First-principles data

formula & system & method & remark & peak total electron-impact ionisation cross-section [Å²] & position of the maximum in the electron ionisation cross-section [eV] \\
\hline
gaseous OsBr3 & name: osmium tribromide & binary-encounter-Bethe (BEB) theory on Hartree-Fock orbitals with an ωB97M-V threshold & not checked against measurements; Hartree-Fock's electronic state may differ from DFT's & 15.9 & 66 \\
gaseous Ir(NO) & name: nitrosyliridium & binary-encounter-Bethe (BEB) theory on Hartree-Fock orbitals with an ωB97M-V threshold & not checked against measurements; its ionization threshold is unsure; Hartree-Fock's electronic state may differ from DFT's & 9.88 & 75 \\
gaseous RuBr & name: ruthenium monobromide & binary-encounter-Bethe (BEB) theory on Hartree-Fock orbitals with an ωB97M-V threshold & not checked against measurements; its ionization threshold is unsure; Hartree-Fock's electronic state may differ from DFT's & 10.6 & 64 \\
gaseous InMe2(CF3) & name: dimethyl(trifluoromethyl)indium & binary-encounter-Bethe (BEB) theory on Hartree-Fock orbitals with an ωB97M-V threshold & not checked against measurements & 13.6 & 92 \\